Simulation summary

Q: What does EAM (force field) give for ordered W₀.₆₂₅Mo₀.₃₇₅ (space group P2)?
A: The Hill-averaged shear modulus G_H is 145.6 GPa, the aggregate Young's modulus Y (VRH) is 375.7 GPa, the Poisson's ratio from the Hill-averaged bulk and shear moduli is 0.290, the polycrystalline longitudinal sound velocity is 5.575 km s⁻¹, the isotropic aggregate V_S is 3.033 km s⁻¹ and the elastic Debye temperature θ_D is 401.2 K.

Q: What does MACE-MPA-0 (machine-learned potential) give for ReNiSb (space group F-43m)?
A: The Hill-averaged shear modulus G_H is 26.05 GPa, the aggregate Young's modulus Y (VRH) is 74.21 GPa, the elastic modulus C11 is 209.9 GPa, the elastic modulus C12 is 141.5 GPa, the elastic modulus C44 is 21.68 GPa and the Poisson's ratio from the Hill-averaged bulk and shear moduli is 0.425.